Compound  Symmetry  experiment  Method  Result
L12 Fe3Ga  -  Fe3Ga (Fm-3m): ordered moment = 1.5 μB (for Fe, 298 K, site A)  DFT-PBE  largest atomic moment 2.39 μB; magnetisation 1.66 T; size of the spin polarisation at Fermi level 40 %; lead of parallel spins over the best other order 139 meV per magnetic atom
Cs7LiSi8  Pa-3  -  DFT (r2SCAN)  density 3.19 g/cm³; cohesive energy 2.92 eV/atom
NbMnH7  C2/c  -  DFT (r2SCAN)  spin polarisation of a current along its best direction 0.0 %; largest altermagnetic splitting 0.00 eV; mean altermagnetic splitting 0.000 eV; lead of the best altermagnetic order over the best other -1.4 meV per magnetic atom
antiperovskite La3AlN  Pm-3m  -  r2SCAN+rVV10  density 5.79 g/cm³; energy above competing phases -73 meV/atom; cohesive energy 5.15 eV/atom; states at Fermi level 0.46 per eV per atom
monoclinic CsLiCd3O4  No. 11  -  DFT (r2SCAN)  density 6.18 g/cm³; energy above competing phases 56 meV/atom; cohesive energy 3.19 eV/atom
MgZn2BeTe4  Pmn21  -  r2SCAN+rVV10  density 5.04 g/cm³; energy above competing phases 22 meV/atom; cohesive energy 3.00 eV/atom
rhombohedral CaGa2As2  No. 166  -  HSEsol  magnetic moment 0.00 μB per atom
rhombohedral PbSc2Se4  No. 166  PbSc2Se4 (orthorhombic): density = 5.9808 g/cm³ (calculated from X-ray cell)  DFT (r2SCAN)  density 5.51 g/cm³; energy above competing phases 88 meV/atom; cohesive energy 4.51 eV/atom